First-principles data

| Crystal | Symmetry | System | Theory | Remark | Result | experiment |
|---|---|---|---|---|---|---|
| 3C-SrIrO$_{3}$ | - | (100) surface plane, 5.6 Å slab | DFT (r2SCAN) | - | density of states within about 0.2 eV of the Fermi energy 0.595 states/eV per atom | - |
| triclinic ordered Ni$_{5}$Si$_{0.5}$Ge$_{0.5}$ | P$\bar{1}$, No. 2 | - | DFT-PBEsol | - | magnetic moment 0.06 μB/atom | - |
| TaCo3 | P63/mmc | (0001) surface, 10.3 Å film | hybrid DFT (HSE06) | - | density of states within about 0.2 eV of the Fermi energy 0.206 states/eV per atom; spin polarization P close to the Fermi level 26.17 %; largest atomic spin magnetic moment 1.745 Bohr magnetons | - |
| monoclinic CdHgMg$_{4}$S$_{4}$Se$_{2}$ | Pm, No. 6 | - | DFT-PBEsol | - | aggregate compressional wave velocity V$_{P}$ 4.388 km/s; S-wave velocity of the polycrystalline material 2.010 km/s; Debye temperature from elastic wave velocities 232.2 K | - |
| SnCl2 | C2/m | neutral Cl vacancy (site 1 of 3), 27-atom cell | rVV10 | - | average outward breathing displacement of the defect's nearest neighbours -0.306 Å; max. displacement of host atoms 0.762 Å | - |
| TaZn8 | I4/mmm | (100) surface, 8.2 Å film | r²SCAN+SOC | - | density of states within about 0.2 eV of the Fermi energy 0.428 states/eV per atom | - |
| tetragonal Mg$_{2}$ScCu | P4mm, No. 99 | Zn$_{Mg}$ (4-fold site), 5% Zn doping | DFT (r2SCAN) | - | density of states within about 0.4 eV of the Fermi energy 0.539 states/eV per atom | - |
| LaAuZn2 | Cmcm | (001) surface, 10.1 Å film | DFT (r2SCAN) | - | density of states within about 0.2 eV of the Fermi energy 0.711 states/eV per atom | - |
| rhombohedral ordered Sn$_{0.2}$Ge$_{0.8}$S$_{0.4}$Se$_{0.6}$ | R3m, No. 160 | (11$\bar{2}$0) surface plane, 5.9 Å slab | MACE-MPA-0 (machine-learned potential) | - | surface formation energy 0.26 J m⁻² | - |
| orthorhombic selenium (Se) | P2$_{1}$2$_{1}$2$_{1}$, No. 19 | neutral Li$_{i}$, periodic cell with 32 atoms | r²SCAN+D3(BJ) | - | calculated largest spacing between adjacent energy levels near the Fermi level 0.435 eV; calculated ε(lowest unoccupied) − ε(highest occupied) 0.435 eV | undoped Se (P3121): band gap = 1.8 eV (0 K) |
| Cd3ZnSTe3 | R3m | (11-20) surface, 4.4 Å film | DFT (LDA) | - | calculated smallest valence-to-conduction band gap at the same k-point 2.251 eV | - |
| zircon-type LuVO4 | I41/amd | (100) surface, 3.5 Å film | r²SCAN+D3(BJ)-ATM | doubtful: it includes the strain energy of another functional's geometry | surface formation energy 0.88 J m⁻² | - |